ferroelectric LiTaO3(11-20) surface, 5.2 Å film by WC → valence band maximum below the vacuum level 6.17 eV